DFT results

| formula | case | method | remark | ⁶⁷Zn C_Q [MHz] |
|---|---|---|---|---|
| amorphous Ga-Zn oxide (Ga:Zn = 1:2) | Zn atom (bonded to 4 O at 1.91 to 2.07 Å), defect-free, quenched sample 4 | LAK on r2SCAN geometries | such values missed their lab check; a learned potential made the glass | 32.2 |